SCAN predicts that the point defect La_W (14-fold site) in A15 W (1 out of 32) (remark: doubtful: it includes the strain energy of another functional's geometry) has a ΔE_sub of 5.14 eV. DFT (PBEsol) predicts that the point defect Au_Pt in PtMg2Sr (space group R3m) (1 out of 8) has a ΔE_sub of 0.40 eV. DFT (PBEsol) predicts that the point defect Ta_Nb in Mn3Nb2Ge (space group P63/mmc) (1 out of 12) has a ΔE_sub of -0.09 eV. r2SCAN+SOC gives Ge substituting for Nb in 1T-NbS2 (space group P-3m1) (1 in 9) (remark: doubtful: it includes the strain energy of another functional's geometry) a ΔE_sub of 2.79 eV. hybrid DFT (HSE06) predicts that the point defect Pt_Pd in In7Pd3 (space group Im-3m) (1 out of 12) has a ΔE_sub of -0.14 eV. hybrid DFT (HSE06) predicts that the point defect Hf_Lu in Lu2Si2O7 (space group C2/m) (1 out of 6) (remark: doubtful: it includes the strain energy of another functional's geometry) has a ΔE_sub of 2.83 eV. DFT (r2SCAN) gives the point defect Al_Si (next to 2 Ge and 2 Si) in Ge3Si5 (space group P-4m2) (1 out of 20) a ΔE_sub of 0.61 eV. DFT (PBEsol) gives the point defect Pb_Mg in InTi4MgC2 (space group P-6m2) (1 out of 4) a ΔE_sub of -1.38 eV. SevenNet-0 (machine-learned potential) predicts that the point defect Mg_Ti (10-fold site) in Cu4Ti3 (space group I4/mmm) (1 out of 15) has a ΔE_sub of 0.17 eV. PET-OMat-S (machine-learned potential) predicts that the point defect Bi_Mo (3-fold site) in ReMoS3Te (space group Pm) (1 out of 4) (remark: doubtful: it includes the strain energy of another functional's geometry) has a ΔE_sub of 4.33 eV. hybrid DFT (HSE06) predicts that the point defect Pt_Pd (site 2 of 4) in ZnAu2Pd9 (space group P4/mmm) (1 out of 36) (remark: doubtful: it includes the strain energy of another functional's geometry) has a ΔE_sub of 0.14 eV. DFT (r2SCAN) predicts that the point defect S_Cl in ZrRb2ClBr5 (space group I4mm) (1 out of 4) (remark: doubtful: the cell's symmetry or starting geometry may have kept it from a lower structure) has a ΔE_sub of 3.11 eV. DFT-LDA gives the point defect Sn_Ca in monoclinic CaGe2O5 (1 out of 4) (remark: doubtful: it includes the strain energy of another functional's geometry) a ΔE_sub of 5.37 eV. DFT (PBEsol) gives the point defect Cr_V in V2HfSr3O9 (space group P-3m1) (1 out of 4) a ΔE_sub of 1.37 eV. MACE-MPA-0 (machine-learned potential) predicts that the point defect Cu_Zn in LiNbO3-type ZnGeO3 (space group R3c) (1 out of 8) has a ΔE_sub of 2.18 eV. hybrid DFT (HSE06) predicts that the point defect Al_As in GaNi7As2 (space group I4/mmm) (1 out of 10) has a ΔE_sub of 0.43 eV. DFT (PBEsol) predicts that the point defect Cs_Ba in Pt4BaSi4 (space group I4/m) (1 out of 4) has a ΔE_sub of 1.81 eV. BEEF-vdW gives the point defect B_Sn in perovskite SnBaO3 (1 out of 8) (remark: doubtful: the cell isn't fully relaxed) a ΔE_sub of 1.44 eV. r2SCAN+SOC gives the point defect Na_Ta in CoTa2 (space group I4/mcm) (1 out of 16) (remark: doubtful: it includes the strain energy of another functional's geometry) a ΔE_sub of 3.88 eV. PET-OMat-S (machine-learned potential) predicts that the point defect Al_Sb in SnNi2Sb (space group Pmmn) (1 out of 8) has a ΔE_sub of -0.05 eV. DFT (r2SCAN) gives the point defect Mo_Zr in Zr2Al4C5 (space group C2/m) (1 out of 6) a ΔE_sub of 2.39 eV. MS1 predicts that the point defect Te_Sb (site 3 of 3) in Ga6PAs2Sb3 (space group P1) (1 out of 6) (remark: doubtful: it includes the strain energy of another functional's geometry) has a ΔE_sub of 0.08 eV. PET-OMat-S (machine-learned potential) gives the point defect Cu_Pt in In2Pt3 (space group P63/mmc) (1 out of 24) a ΔE_sub of 0.61 eV. vdW-DF2 gives the point defect Ag_V (4-fold site) in beta-V2O5 (space group P21/m) (1 out of 8) (remark: doubtful: it includes the strain energy of another functional's geometry) a ΔE_sub of 10.09 eV. DFT-LDA predicts that the point defect Pb_Al (site 2 of 3) in Al3In3P5Sb (space group P3m1) (1 out of 12) (remark: doubtful: it includes the strain energy of another functional's geometry) has a ΔE_sub of 1.65 eV. OFR2 predicts that the point defect Sn_Al in AlMgB4 (space group P6/mmm) (1 out of 4) (remark: doubtful) has a ΔE_sub of 3.45 eV. vdW-DF2 gives the point defect Sn_In (next to 2 As and 2 P) in AlIn4PAs4 (space group I-4m2) (1 out of 12) (remark: doubtful: it includes the strain energy of another functional's geometry) a ΔE_sub of 0.73 eV. vdW-DF3-opt2 gives Ga substituting for Al in RuAl2 (space group Fddd) (1 in 32) (remark: doubtful: it includes the strain energy of another functional's geometry) a ΔE_sub of 0.44 eV. r2SCAN+SOC predicts that Sn substituting for Ti (next to 2 C and 4 N) in TiHfCN (space group Pmm2) (1 in 8) (remark: doubtful: it includes the strain energy of another functional's geometry) has a ΔE_sub of 5.93 eV. MACE-MPA-0 (machine-learned potential) predicts that the point defect As_Ge (site 2 of 2) in Y2Ge (space group P31m) (1 out of 9) has a ΔE_sub of -0.85 eV. DFT (r2SCAN) gives the point defect Ca_Zn (site 2 of 2) in Ta2Zn3O8 (space group C2/c) (1 out of 6) a ΔE_sub of -3.40 eV. hybrid DFT (HSE06) predicts that the point defect Nb_Ta in TaYGe (space group I4/mmm) (1 out of 10) has a ΔE_sub of -0.18 eV.